When tetragonal Ga4SnSb2Se (I-42m) (300 K) is calculated with r²SCAN+rVV10, the cubic-to-harmonic force ratio in percent at classical thermal displacements is 18, the four-phonon percentage of the total scattering rate of heat-carrying phonons is 13 and the tunnelling contribution as a percentage of thermal conductivity is 1.

When trigonal AgNiGaF6 (P-31c) (300 K) is calculated with r²SCAN+U, the cubic-to-harmonic force ratio in percent at classical thermal displacements is 20, the four-phonon percentage of the total scattering rate of heat-carrying phonons is 16 and the tunnelling contribution as a percentage of thermal conductivity is 16.

We ran r2SCAN meta-GGA on monoclinic CaGeO3 (calcium metagermanate) (C2/c) (300 K) and found that its cubic-to-harmonic force ratio in percent at classical thermal displacements is 16, its four-phonon percentage of the total scattering rate of heat-carrying phonons is 9 and its tunnelling contribution as a percentage of thermal conductivity is 10.

We ran r2SCAN meta-GGA on ZrPO4 (Cm) (at 600 K) and found that its cubic-to-harmonic force ratio in percent at classical thermal displacements is 18, its four-phonon percentage of the total scattering rate of heat-carrying phonons is 26 and its tunnelling contribution as a percentage of thermal conductivity is 18.

We ran r²SCAN+rVV10 on BaAg2ZrS4 (I222) (at 300 K) and found that its cubic-to-harmonic force ratio in percent at classical thermal displacements is 21, its four-phonon percentage of the total scattering rate of heat-carrying phonons is 23 and its tunnelling contribution as a percentage of thermal conductivity is 23.

When monoclinic AgCu2F6 (C2/m) (300 K) is calculated with r2SCAN meta-GGA, the cubic-to-harmonic force ratio in percent at classical thermal displacements is 24, the four-phonon percentage of the total scattering rate of heat-carrying phonons is 11 and the tunnelling contribution as a percentage of thermal conductivity is 21.

When HgZnSe2 (P-4m2) (at 300 K) is calculated with r²SCAN+rVV10, the cubic-to-harmonic force ratio in percent at classical thermal displacements is 23, the four-phonon percentage of the total scattering rate of heat-carrying phonons is 35 and the tunnelling contribution as a percentage of thermal conductivity is 7.

We ran r²SCAN+U on trigonal CoIrAsO6 (P-31c) (600 K) and found that its cubic-to-harmonic force ratio in percent at classical thermal displacements is 17, its four-phonon percentage of the total scattering rate of heat-carrying phonons is 7 and its tunnelling contribution as a percentage of thermal conductivity is 9.

We ran r2SCAN meta-GGA on alpha-copper indium diselenide (300 K) and found that its cubic-to-harmonic force ratio in percent at classical thermal displacements is 23, its four-phonon percentage of the total scattering rate of heat-carrying phonons is 19 and its tunnelling contribution as a percentage of thermal conductivity is 2.

We ran r²SCAN+rVV10 on monoclinic Sr2CaMgSe4 (P2/m) (600 K) and found that its cubic-to-harmonic force ratio in percent at classical thermal displacements is 26, its four-phonon percentage of the total scattering rate of heat-carrying phonons is 22 and its tunnelling contribution as a percentage of thermal conductivity is 22.

We ran r²SCAN+U on orthorhombic Y3MnO6 (Cmc2_1) (600 K) and found that its cubic-to-harmonic force ratio in percent at classical thermal displacements is 21, its four-phonon percentage of the total scattering rate of heat-carrying phonons is 18 and its tunnelling contribution as a percentage of thermal conductivity is 38.

We ran r²SCAN+U on tetragonal SnGeVO6 (P4_2nm) (600 K) and found that its cubic-to-harmonic force ratio in percent at classical thermal displacements is 17, its four-phonon percentage of the total scattering rate of heat-carrying phonons is 6 and its tunnelling contribution as a percentage of thermal conductivity is 12.